Computed values

Crystal, Symmetry, Theory, Average distance from the Mo site to its first coordination shell [angstrom]
CoMo2Si2, C2/m, r²SCAN, 2.660
Sr2Mo2CP2, C2/m, r²SCAN, 1.968